Calculated properties

## HfTiAuCu (No. 99)
HSE results
calculated band gap: 0.00 eV

## CaAuGe (No. 187)
HSE results
calculated band gap: 0.00 eV

## YCu (P63/mmc), on the lattice of YPt
HSE results
calculated band gap: 0.00 eV
measured: unstrained YCu (B2 (CsCl type), Pm-3m): band gap = 0 eV (a metal, no gap)

## Li4BaBi2 (No. 166)
WC results
calculated band gap: 0.36 eV

## CuGaCl4 (No. 82)
HSEsol results
calculated band gap: 4.00 eV

## Ba3SrAg4Te6 (Cm)
r²SCAN results
calculated band gap: 1.66 eV

## Sn3Pb5O12 (P1)
DD-r²SCANH+SOC results
calculated band gap: 1.98 eV

## Ta4Mo (No. 166), uniaxial ε_[11-20] = +2.25%, ε_⊥ = 0
TPSS results
calculated band gap: 0.00 eV

## TiMoSi2C4 (No. 156), P = 16 GPa
HSE results
calculated band gap: 0.00 eV

## Be2STe (I-42d)
HSE results
calculated band gap: 2.99 eV

## Ti2PdSi2 (No. 71)
HSE results
calculated band gap: 0.00 eV

## molybdenum dinitride (MoN2) (No. 194), P = 2.5 GPa
HSE results
calculated band gap: 1.63 eV